Calculated properties

| formula | symmetry | system | functional | remark | result |
|---|---|---|---|---|---|
| amorphous Al₂O₃ on an amorphous InGaZnO₄ substrate | - | O atom (bonded to 1 Al at 1.79 Å, 1 Ga at 1.90 Å and 1 Zn at 1.97 Å; 4.3 Å from the defect's centre; 1.8 Å into the amorphous InGaZnO4 from the interface) at an O vacancy with added 2 Cl (charge 0; 0.4 Å into the amorphous InGaZnO4 from the interface) in a stack | PBEsol ΔSCF on HSE06 geometries | atoms' shifts narrowly missed their lab check; one small model of the interface; includes a wider rearrangement of the stack | core-level O 1s binding-energy shift (relative to the same atom without the defect) 0.92 eV; initial-state part of the O 1s shift (relative to the same atom without the defect) 0.72 eV; final-state (screening) part of the O 1s shift (relative to the same atom without the defect) 0.20 eV |
| amorphous indium gallium zinc oxide with an atomic ratio of In:Ga:Zn = 1:1:2 | - | O atom (neighbours Ga at 1.87 Å (which has 3 O), Zn at 1.90 Å (4 O), In at 2.06 Å (6 O); 2.95 Å from the defect) at an O vacancy with one H 2.1 Å away (charge -1; as H on metal; the missing O was bonded to 1 Ga and 3 Zn; the metals nearest to the vacant site are Ga at 1.5 Å, Zn at 1.7 Å, Zn at 1.8 Å, Zn at 2.0 Å and Zn at 3.3 Å) | r2SCAN ΔSCF | not checked against measurements; a learned potential made the glass; it may ionize in a larger cell; metals trap two of the electrons, and in HSE06 such forms are almost never as stable as charge +1; without the cell's charged background, about 0.2 eV higher per unit of positive charge | core-level O 1s binding-energy shift (relative to its element's mean in the defect-free film) -0.75 eV |
| indium zinc oxide (amorphous, 2 In per 1 Zn) | - | O atom (neighbours In at 2.15 Å (which has 6 O), In at 2.16 Å (5 O), In at 2.22 Å (6 O), Zn at 2.39 Å (5 O)), undefected host, quenched structure no. 5 | HSE06 ΔSCF on r2SCAN geometries | not checked against measurements; a learned potential made the glass | core-level O 1s binding-energy shift (relative to its element's mean in the defect-free film) -0.43 eV |
| SiO2 on relaxed Si0.25Ge0.75(001) | - | O atom (bonded to 2 Si at 1.61 to 1.68 Å with an angle of 119°; 3.1 Å from the defect's centre; 0.4 Å into the amorphous SiO2 from the interface) at a Ge dangling bond (backed by two Si and one Ge) (charge -1; 0.9 Å into the Si0.25Ge0.75 from the interface) in a stack | r2SCAN ΔSCF on HSE06 geometries | atoms' shifts narrowly missed their lab check; one small model of the interface; the alloy is an ordered stand-in | core-level O 1s binding-energy shift (relative to the same atom without the defect) -0.55 eV |
| orthorhombic-phase (100) Hf₀.₅Zr₀.₅O₂ on top of a-SiO₂ | - | O atom (bonded to 1 H at 0.96 Å, 2 Hf at 2.21 to 2.37 Å and 1 Zr at 2.29 Å; bonded to the added H; 4.5 Å into the orthorhombic Hf0.5Zr0.5O2 from the interface) at interstitial H (charge +1; 3.9 Å into the orthorhombic Hf0.5Zr0.5O2 from the interface) in a stack | PBEsol ΔSCF on HSE06 geometries | atoms' shifts narrowly missed their lab check; one small model of the interface; the alloy is an ordered stand-in | core-level O 1s binding-energy shift (relative to the mean line inside the orthorhombic Hf0.5Zr0.5O2 without the defect) 2.12 eV; initial-state part of the O 1s shift (relative to the mean line inside the orthorhombic Hf0.5Zr0.5O2 without the defect) 1.44 eV; final-state (screening) part of the O 1s shift (relative to the mean line inside the orthorhombic Hf0.5Zr0.5O2 without the defect) 0.68 eV |
| amorphous indium gallium zinc oxide with an atomic ratio of In:Ga:Zn = 1:1:4 | - | O atom (neighbours Ga at 1.81 Å (which has 4 O), Zn at 1.95 Å (4 O), Zn at 1.95 Å (4 O)), undefected host, quenched structure no. 5 | LAK ΔSCF on r2SCAN geometries | not checked against measurements; a learned potential made the glass | core-level O 1s binding-energy shift (relative to its element's mean in the defect-free film) -0.35 eV |
| sapphire (Al₂O₃) | - | Si_Al-Ga_Al pair, charge -1, atom: O with 1 Si at 1.79 Å and 2 Al at 1.82 to 1.86 Å, 1.8 Å from the defect | PBEsol ΔSCF on r2SCAN geometries | such values missed their lab check | core-level O 1s binding-energy shift (relative to the perfect crystal) -0.65 eV |
| indium gallium oxide (amorphous, 1 In per 5 Ga) | - | O atom (of those within 4 Å) whose 1s level changes most at interstitial H (charge -1) | HSE06 ΔSCF on r2SCAN geometries | not checked against measurements; a learned potential made the glass; without the cell's charged background, about 0.2 eV higher per unit of positive charge; some sites include a lasting rearrangement of the glass; most sites probably have a lower form | core-level O 1s binding-energy shift (relative to its element's mean in the defect-free film, mean over the 5 sites where it's bonded to 1 In and 3 Ga) -0.22 eV |
| amorphous indium gallium zinc oxide with an atomic ratio of In:Ga:Zn = 2:1:3 | - | O atom (of a hydroxyl; neighbours Zn at 2.01 Å (which has 4 O), In at 2.24 Å (4 O); H at 0.977 Å; 0.98 Å from the defect) at interstitial H (charge -1; as a hydroxyl; nearest metals Zn at 2.5 Å, In at 2.7 Å, Zn at 2.7 Å, Zn at 2.8 Å and In at 3.1 Å) | r2SCAN ΔSCF | a learned potential made the glass; metals trap two of the electrons, and in HSE06 such forms are almost never as stable as charge +1; includes a lasting rearrangement of the glass; without the cell's charged background, about 0.2 eV higher per unit of positive charge | core-level O 1s binding-energy shift (relative to its element's mean in the defect-free film) 0.66 eV |
| 4H-SiC(0001) with an overlayer of Al₂O₃ | - | O atom (bonded to 1 H at 0.97 Å, 1 Si at 1.73 Å and 1 Al at 1.93 Å; bonded to the added H; 0.8 Å into the amorphous Al2O3 from the interface at the Si face (0001) of 4H-SiC) at interstitial H (charge +1; 1.2 Å into the amorphous Al2O3 from the interface at the Si face (0001) of 4H-SiC) in a stack | r2SCAN ΔSCF on HSE06 geometries | atoms' shifts narrowly missed their lab check; one small model of the interface | core-level O 1s binding-energy shift (relative to the mean line inside the amorphous Al2O3 without the defect) 1.82 eV |
| amorphous In-Ga-Zn oxide (In:Ga:Zn = 2:1:1) | - | O atom (neighbours Ga at 1.90 Å (which has 4 O), In at 2.11 Å (5 O), In at 2.21 Å (6 O), Zn at 2.25 Å (5 O); 3.72 Å from the defect) at an O vacancy (charge 0; the missing O was bonded to 2 In, 1 Ga and 1 Zn; nearest metals Ga at 2.2 Å, Zn at 2.2 Å, In at 2.3 Å, In at 2.6 Å and In at 3.0 Å) | HSE06 ΔSCF on r2SCAN geometries | not checked against measurements; a learned potential made the glass; includes a lasting rearrangement of the glass | core-level O 1s binding-energy shift (relative to its element's mean in the defect-free film) 0.71 eV |
| amorphous Al2O3 on amorphous In3GaZn2O8 | - | O atom (bonded to 1 Zn at 1.95 Å and 3 In at 2.17 to 2.24 Å; 2.7 Å from the defect's centre; 5.6 Å into the amorphous In3GaZn2O8 from the interface) at an O vacancy with added N (charge -1; 6.8 Å into the amorphous In3GaZn2O8 from the interface) in a stack | PBEsol ΔSCF on HSE06 geometries | atoms' shifts narrowly missed their lab check; one small model of the interface; includes a wider rearrangement of the stack | core-level O 1s binding-energy shift (relative to the mean line inside the amorphous In3GaZn2O8 without the defect) -0.60 eV; initial-state part of the O 1s shift (relative to the mean line inside the amorphous In3GaZn2O8 without the defect) -0.46 eV; final-state (screening) part of the O 1s shift (relative to the mean line inside the amorphous In3GaZn2O8 without the defect) -0.14 eV |
| a-Ga₂O₃ | - | O atom (neighbours Ga at 1.83 Å (which has 4 O), Ga at 1.89 Å (5 O), Ga at 2.14 Å (5 O); 1.59 Å from the defect) at an O vacancy (charge +2; the missing O was bonded to 3 Ga; nearest metals Ga at 1.4 Å, Ga at 2.0 Å, Ga at 2.3 Å, Ga at 2.7 Å and Ga at 3.3 Å) | HSE06 ΔSCF on r2SCAN geometries | not checked against measurements; a learned potential made the glass; without the cell's charged background, about 0.2 eV higher per unit of positive charge | core-level O 1s binding-energy shift (relative to its element's mean in the defect-free film) -0.68 eV |
| amorphous Ga-Zn oxide (Ga:Zn = 5:1) | - | O atom (neighbours Ga at 1.85 Å (which has 4 O), Ga at 1.86 Å (5 O), Ga at 1.92 Å (5 O)), defect-free, quenched sample 5 | HSE06 ΔSCF on r2SCAN geometries | not checked against measurements; a learned potential made the glass | core-level O 1s binding-energy shift (relative to its element's mean in the defect-free film) -0.15 eV |
| monoclinic ZrO2 | P21/c | Ge on Zr's site next to Si on Zr's site, charge 0, atom: O with 1 Si at 1.67 Å and 2 Zr at 2.34 to 2.38 Å, 1.7 Å from the defect | r2SCAN ΔSCF | such values missed their lab check | core-level O 1s binding-energy shift (relative to the same site in the perfect crystal) 0.27 eV; core-level O 1s binding-energy shift (relative to the mean over O's sites in the perfect crystal) 0.49 eV; initial-state part of the O 1s shift (relative to the same site in the perfect crystal) -0.04 eV; final-state (screening) part of the O 1s shift (relative to the same site in the perfect crystal) 0.31 eV |
| gallium zinc oxide (amorphous, 2 Ga per 1 Zn) | - | O atom (of a hydroxyl; neighbours Zn at 2.03 Å (which has 4 O), Ga at 2.04 Å (5 O), Zn at 2.15 Å (4 O); H at 0.970 Å; 0.97 Å from the defect) at interstitial H (charge -1; as a hydroxyl; nearest metals Ga at 2.4 Å, Zn at 2.4 Å, Zn at 2.5 Å, Ga at 3.0 Å and Ga at 3.4 Å) | LAK ΔSCF on r2SCAN geometries | a learned potential made the glass; metals trap two of the electrons; includes a lasting rearrangement of the glass; without the cell's charged background, about 0.2 eV higher per unit of positive charge | core-level O 1s binding-energy shift (relative to its element's mean in the defect-free film) 1.97 eV |
| h-BN | P6₃/mmc, no. 194 | Hᵢ-O_N pair, at the measured lattice, charge 0, atom: O with 3 B at 1.43 to 1.72 Å, part of the defect | HSE06 ΔSCF on r2SCAN geometries | such values missed their lab check | core-level O 1s binding-energy shift (relative to O on N's site at charge +1) -2.56 eV |
| amorphous HfO2 on monolayer MoS2 | - | O atom (bonded to 1 O at 1.46 Å and 2 Hf at 2.25 to 2.26 Å; 0.0 Å from the defect's centre; 1.5 Å into the amorphous HfO2 from the interface) at an O dangling bond (backed by three Hf) (charge +1; 1.5 Å into the amorphous HfO2 from the interface) in a stack | HSE06 ΔSCF on HSE06+D3(BJ) geometries | atoms' shifts narrowly missed their lab check; one small model of the interface; the defect has rebonded away from its first site | core-level O 1s binding-energy shift (relative to the same atom without the defect) 1.59 eV |
| alpha-quartz GeO2 | P3121 | Hf on Ge's site next to interstitial H, charge +1, atom: O with 1 H at 1.02 Å, 1 Ge at 1.83 Å and 1 Hf at 2.08 Å, 1.0 Å from the defect | HSE06 ΔSCF on r2SCAN geometries | such values missed their lab check | core-level O 1s binding-energy shift (relative to the perfect crystal) 2.41 eV |
| amorphous In-Ga-Zn oxide (In:Ga:Zn = 1:2:1) | - | O atom (neighbours Ga at 1.81 Å (which has 4 O), Ga at 1.86 Å (4 O), In at 2.25 Å (4 O); 2.67 Å from the defect) at an O vacancy holding one H (charge -1; as H on metal; the missing O was bonded to 1 In, 1 Ga and 1 Zn; nearest metals Zn at 1.7 Å, Ga at 1.9 Å, In at 2.6 Å, Ga at 3.0 Å and Ga at 3.4 Å) | HSE06 ΔSCF on r2SCAN geometries | not checked against measurements; a learned potential made the glass; it may ionize in a larger cell; metals trap two of the electrons, and in HSE06 such forms are almost never as stable as charge +1; without the cell's charged background, about 0.2 eV higher per unit of positive charge | core-level O 1s binding-energy shift (relative to its element's mean in the defect-free film) -0.14 eV |
| clean (100) surface of germanium with p(2×2) ordering of buckled dimers | - | O atom (in MoO2; bonded to Mo) of the adsorbed product of the step MoO2Cl* → MoO2* + Cl* (earlier: MoO2Cl2 dissociates at its bond to Cl), adsorbed at a surface density of 0.78 × 10¹⁴ per cm² | r2SCAN ΔSCF on r2SCAN+rVV10 geometries | not checked against measurements; the product may have lower forms; less sure, as electrons probably drifted into a level that the hole pulls down | core-level O 1s binding-energy shift (relative to O bonded to Mo in gaseous MoO2Cl2) -3.55 eV; final-state (screening) part of the O 1s shift (relative to O bonded to Mo in gaseous MoO2Cl2) -2.44 eV |
| amorphous Al₂O₃ capacitor with Mo(110) electrodes and 6.2 excess O atoms per nm² | - | O atom (bonded to 3 Al at 1.76 to 2.01 Å; 3.5 Å from the defect's centre; 3.5 Å into the amorphous Al2O3 from the electrode's outer plane) at La on Al's site (2.4 Å into the amorphous Al2O3 from the electrode's outer plane) in a stack | r2SCAN ΔSCF | atoms' shifts narrowly missed their lab check; one small model of the interface; the stack has a lower, rebuilt form | core-level O 1s binding-energy shift (relative to the same atom without the defect) -0.38 eV |
| aminated m-HfO₂(001) (3.8 μ-NH₂ nm⁻², 3.8 μ-OH nm⁻²) | - | O atom (bonded to H and C, and to Hf of the surface; accepting an H bond from N, donating an H bond to O) of intact adsorbed MeOH, adsorbed at a surface density of 0.95 × 10¹⁴ per cm² | HSE06 ΔSCF on r2SCAN+rVV10 geometries | not checked against measurements; the surface is metastable, as it has a lower form | core-level O 1s binding-energy shift (relative to O bonded to H and C in gaseous MeOH) -0.94 eV |
| Si₄O₅N₂/Si(001) | - | O atom (bonded to 2 Si at 1.64 to 1.65 Å with an angle of 153°; 2.5 Å from the defect's centre; 4.4 Å into the amorphous Si4O5N2 from the other interface) at a Si dangling bond (backed by two N and one O) with added OH (charge 0; 4.2 Å into the amorphous Si4O5N2 from the interface) in a stack | PBEsol ΔSCF on HSE06 geometries | atoms' shifts narrowly missed their lab check; one small model of the interface | core-level O 1s binding-energy shift (relative to the same atom without the defect) 0.21 eV; initial-state part of the O 1s shift (relative to the same atom without the defect) 0.26 eV; final-state (screening) part of the O 1s shift (relative to the same atom without the defect) -0.05 eV |